DFT results

ωB97M-V//r2SCAN+rVV10 run on amorphous HfO2 with 6.7 OH per nm², (cyclopentadienyl)tris(dimethylamido)hafnium adsorbed on a full inhibitor layer of 3-hexyne (bound by hexyne + H* → C6H11*; 2.5 per nm²), less one molecule per cell,, 1.19 nm² cell (remark: not checked against measurements; one patch of a glass that a learned potential made) finished: molecular adsorption energy (negative if bound) = -1.23 eV
a collision-limit estimate on r2SCAN-D4//PBE0-D3(BJ) run on gas-phase reaction Ir(nacnac)3 → Ir(nacnac)2 + nacnac, nacnac: N,N'-dimethyl-2,4-pentanediiminato (remark: not checked against measurements) finished: log10 k∞ (s⁻¹), upper bound, 200 °C = -12.2, log10 k∞ (s⁻¹), upper bound, 300 °C = -6.0, log10 k∞ (s⁻¹), upper bound, 400 °C = -1.6
B2GP-PLYP-D3(BJ)//ωB97X-D3(BJ) run on CBrI + Cl⁻ channel of DEA to gaseous CClBrI (remark: not checked against measurements) finished: thermochemical threshold at 0 K = -0.45 eV
r2SCAN+rVV10 run on CH3F adsorbate on a clean NiAl(110) substrate, molecularly adsorbed at 1.08 per nm² finished: adsorption-induced deformation energy of the surface = 0.03 eV, E(adsorbate in adsorbed geometry) − E(relaxed free adsorbate) = 0.03 eV, interaction energy between the distorted adsorbate and distorted surface = -0.38 eV, nonlocal dispersion contribution to the adsorption energy = -0.15 eV, adsorption ΔZPE = 0.03 eV, maximum harmonic frequency of the adsorbate = 3170 cm-1
r2SCAN-D4//PBE0-D3(BJ) run on gas-phase reaction CH3CHCHC(CH3)O → CH3CHCHCO + CH3 finished: reaction enthalpy ΔrH at T = 298 K = 313.0 kJ/mol
r2SCAN + Landauer transport run on asymmetric 33.6° grain boundary (-2 -13 5)/(-3 -3 2) (Σ33) in fcc Cu (remark: this method missed its lab check) finished: AR = 0.206 fΩ m², 1 − T̄ for electrons incident from the (-2 -13 5) grain (T̄ = mean transmission probability) = 19.9 %, 1 − T̄ for electrons incident from the (-3 -3 2) grain (T̄ = mean transmission probability) = 17.8 %, area-normalized Landauer conductance = 0.9168 ×10¹⁵ S/m²
CCSD(T)//ωB97X-D3(BJ) run on gaseous IrF3, name: iridium trifluoride (remark: not checked against measurements; a ground state's spin is unsure) finished: adiabatic ionization energy = 10.83 eV, adiabatic electron affinity EA_ad = 3.01 eV, vertical photodetachment energy of the anion = 3.45 eV
DFT (PBEsol) run on fcc Ag, substitutional Ti finished: local magnetic moment on the solute atom = 0.7 μB, change in total magnetic moment due to the defect = 1.0 μB
LAK on r2SCAN geometries run on a-In–Ga–Zn–O with cation ratio In:Ga:Zn = 2:1:3, O atom (neighbours Zn at 2.02 Å (which has 4 O), In at 2.11 Å (4 O), In at 2.24 Å (6 O), In at 2.30 Å (6 O); 5.44 Å from the defect) at an O vacancy (charge +1; the missing O was bonded to 2 In, 1 Ga and 1 Zn; nearest metals In at 2.4 Å, In at 2.4 Å, Zn at 2.5 Å, Ga at 2.7 Å and Ga at 3.2 Å) (remark: a learned potential made the glass; it may ionize in a larger cell; this form is never the stable one in HSE06) finished: s-channel spin population in the atom's projector augmented-wave sphere = 0.007 electrons, atomic p spin population (PAW sphere) = 0.065 electrons
r2SCAN-D4//ωB97X-D3(BJ) run on gas-phase dissociation SnMe3(NMe2) → SnMe2(NMe2) + CH3 (remark: not checked against measurements) finished: bond dissociation energy at 0 K = 2.45 eV
r2SCAN+rVV10//rev-vdW-DF2 run on elementary step SiCl2N(CH3)2* → SiClN(CH3)2* + Cl* on the Ru/Si-terminated (110) surface of RuSi in the CsCl structure type (remark: not checked against measurements) finished: surface reaction energy ΔE, each adsorbate in its own cell = 0.32 eV
DD-RSH-CAM run on bixbyite In2O3, interstitial B finished: nearest-neighbour distance dNN of B (neighbour: O), charge +3 = 1.47 Å
LC-ωPBE-D3(BJ)/SMD//B3LYP-D4 with no outer waters and a literature proton hydration energy run on reaction [Ce(OH)3(H2O)4]⁺ ⇌ [Ce(OH)4(H2O)2] + H2O + H⁺ in aqueous solution (remark: the same calculation in ωB97M-V/SMD missed its lab check; the method's mean absolute error on like measurements is 4.1 log units) finished: negative base-10 logarithm of the acid dissociation constant at 25 °C = 7.3
DFT (LDA) run on Hf0.5Zr0.5O2:Ce (Pca2₁, Ce on 25% of cation sites), stress-free, single Hf12Zr12Ce8O64 special quasirandom structure, collective polarization reversal through the nonpolar tetragonal intermediate (remark: the same calculation in r2SCAN+rVV10 missed its lab check; real films switch at far lower fields) finished: Ec (intrinsic, max. path slope, forward) = 5.6 MV/cm, ideal coercive field from the steepest point of the switching energy profile, backward = 6.4 MV/cm
PBE0-D3(BJ)//ωB97X-D3(BJ) run on reactant complex of the gas-phase ligand exchange RuOF4 + SiH3N(CH3)2 → RuO(N(CH3)2)F3 + SiH3F, singlet spin state (remark: not checked against measurements) finished: enthalpy change from the free reactants at 298 K = -91.3 kJ/mol
r2SCAN+rVV10 run on single Au atom on freestanding GaSe monolayer with one Se vacancy in the top Se layer (remark: this method missed its lab check) finished: E_bind at the most favourable binding site, free-atom reference, positive when bound = 3.72 eV, adsorption energy at the most stable site relative to bulk Au, negative if more stable than the bulk = 0.09 eV, ΔE at the most stable site, relative to an adatom on the defect-free sheet = -2.80 eV
HSE06 on r2SCAN geometries run on interstitial Li atom in borosilicate glass with a B:Si ratio of 4:15, εF = Eg/2, referenced to the VBM (remark: not checked against measurements; the glass is a bond-switching model) finished: minimum-energy charge state q = 1 e
scalar-relativistic r2SCAN run on an isolated pair of neutral Cr and Mo atoms, lowest electronic state found, spin-unrestricted finished: ⟨S²⟩ value at R = 1.2 Å = 0.21, ⟨S²⟩ value at R = 1.3 Å = 0.27, ⟨S²⟩ value at R = 1.4 Å = 0.26, ⟨S²⟩ value at R = 1.5 Å = 0.22, ⟨S²⟩ value at R = 1.6 Å = 0.70, ⟨S²⟩ value at R = 1.8 Å = 2.13
RPBE//rev-vdW-DF2 run on reaction 3 RhCl(PF3)2(g) + 11 SiH3Cl(g) → Rh3Si4(s) + 6 PF3(g) + 7 SiCl2(g) + 33/2 H2(g) (remark: this method missed its lab check, putting depositions too far uphill) finished: reaction energy (electronic) = 2.36 eV, reaction free energy at 200 °C with each gas at 1 bar = -7.99 eV, reaction free energy at 300 °C with each gas at 1 bar = -9.89 eV, reaction free energy at 400 °C with each gas at 1 bar = -11.80 eV
TASK on r2SCAN+rVV10 geometries run on 2H-WS2 (space group P63/mmc) with Ta replacing 2% of the W atoms (3.7×10²⁰ cm⁻³), layered crystal in bulk form, neutral dopant superlattice, r2SCAN+rVV10 cell parameters of the undoped host, SOC excluded (remark: the same calculation in HSE06 missed its lab check) finished: hole optical mass from rigid-band filling of the pure host to the same carrier concentration = 0.686 m0, unscreened plasma energy of the undoped host in the rigid-band approximation at the same hole concentration = 0.860 eV
r2SCAN molecular dynamics run on bare Si0.5Ge0.5(100), with buckled dimers (p(2×2)), recoil ejection of Ge from the surface, kick 50° from the outward normal at a random open azimuth to the Ge atom, which has 2 Ge-Ge and 1 Ge-Si bonds to the surface and is outermost, 1.22 nm² cell at 0 K, one trajectory after a recoil of 11.74 eV finished: highest force resisting the escape of Ge from the surface = 2.43 eV/Å, outward z-displacement of Ge at max. force = 0.85 Å, polar angle of the outgoing velocity as the Ge comes free = 75 degrees, lateral kinetic energy of the Ge atom as it clears the surface = 5.46 eV, E_kin of the slab at the instant the ejected Ge clears the surface = 0.26 eV, maximum slab-atom displacement d_max as the Ge clears the surface = 0.58 Å
r2SCAN+rVV10 run on gaseous isopropoxodimethylaluminium dimer ([AlMe2(OiPr)]2), O atom (bonded to C and 2 Al; one of 2 alike), isolated molecule finished: bond length d(O-C) = 1.44 Å, bond length d(O-Al) = 1.85 Å
CCSD(T)//ωB97X-D3(BJ) run on vapor-phase elimination of atomic Br from PtBr2 to give PtBr (remark: not checked against measurements) finished: bond dissociation energy at 0 K = 3.09 eV
rev-vdW-DF2 run on bare β-Si3N4(0001), band of the torsion of CH3 bonded to C (mixed with the torsion of CH3 bonded to N; one mode per cell) at the reacting site after the step Hf(NEtMe)4 → Hf(NEtMe)3* + NEtMe*, 1.5 nm² cell (remark: such values missed their lab check in r2SCAN+rVV10; the product may have lower forms; less sure, as it couples to atoms that were held) finished: ν̃_harm = 296 cm-1
r2SCAN+rVV10 run on bare W(110), reaction Mo(CO)6 → Mo(CO)5* + CO* at a full inhibitor layer of thiophene (bound by thiophene → C4H4S*; 2.7 per nm²), 1.48 nm² cell (remark: not checked against measurements; other bonds change too) finished: adsorbed-product state energy with respect to the isolated reactants = -2.96 eV
LAK on r2SCAN geometries run on low-density non-crystalline InGaZnO4 (mass density 5.53 g/cm³), O atom (bonded to 1 In, 1 Ga and 1 Zn; 2.91 Å from the defect) at an O vacancy (charge 0; the missing O was bonded to 2 Ga and 2 Zn; nearest metals Ga at 1.2 Å, Zn at 1.8 Å, Zn at 1.9 Å, Ga at 2.6 Å and Ga at 2.9 Å) (remark: such values missed their lab check; a learned potential made the glass) finished: ¹⁷O NMR quadrupolar coupling parameter C_Q = 3.84 MHz
LAK run on Al_Hf in the Ti3AlC(001)/a-HfO2/Ti3AlC(001) stack, interface 1, 2.9 Å from the electrode's outermost plane, site bonded to 1 Al and 5 O, 7.2×10¹³ /cm² (remark: one site in one model; includes a wider rearrangement of the stack; far spins add noise; not checked against measurements) finished: E^f with the electron chemical potential at the electrode Fermi level, referred to elemental fcc Al and hcp Hf = 1.28 eV
hybrid DFT (HSE06) run on a regular Al-O bond near the interface of Al2O3 on As-terminated In0.5Ga0.5As(001), 1.0 Å into the amorphous Al2O3 from interface 1, the upper As-terminated (001) face of In0.5Ga0.5As against Al2O3, total charge 0, reaction: Al-O + HF → Al-F + H-O (remark: one path at one site in one model; the bonds that change differ from those named; not checked against measurements) finished: Ea,fwd = 1.12 eV, reverse reaction barrier = 0.80 eV, EFS − EIS = 0.32 eV
scalar-relativistic LDA run on neutral Zn atom interacting with a neutral Sn atom in vacuum, zero of energy at infinitely separated atoms, lowest electronic state obtained (remark: not checked against measurements) finished: E_int at R = 0.7 Å = 690.9 eV, E_int at R = 0.8 Å = 424.7 eV, E_int at R = 0.9 Å = 267.0 eV, E_int at R = 1 Å = 166.2 eV, E_int at R = 1.1 Å = 103.2 eV, E_int at R = 1.2 Å = 64.69 eV
scalar-relativistic r2SCAN run on neutral S atom interacting with a neutral Ge atom in vacuum, lowest electronic state identified finished: energy of the second-lowest electron configuration found relative to the lowest at r = 0.3 Å = 0.44 eV, energy of the second-lowest electron configuration found relative to the lowest at r = 0.35 Å = 0.68 eV, energy of the second-lowest electron configuration found relative to the lowest at r = 0.6 Å = 0.27 eV
DFT (r2SCAN) run on interstitial Cu in low-density vitreous SiO2, in charge state -1, EF = (E_VBM + E_CBM)/2, averaged over the most favourable site per cell (remark: not checked against measurements; the glass is a bond-switching model) finished: solution energy referenced to bulk Cu = 4.46 eV, solution energy relative to a free copper atom = 0.56 eV
DFT (r2SCAN) run on amorphous In-Ga-Zn oxide (In:Ga:Zn = 2:1:2), O atom (bonded to 2 In and 2 Zn; 3.53 Å from the defect) at an O vacancy (charge 0; the missing O was bonded to 3 In and 1 Ga; nearest metals Ga at 1.6 Å, In at 1.9 Å, In at 2.4 Å, In at 2.4 Å and Ga at 3.5 Å) (remark: such values missed their lab check; a learned potential made the glass) finished: ¹⁷O NMR quadrupolar coupling parameter C_Q = 2.19 MHz, electric field gradient asymmetry parameter = 0.74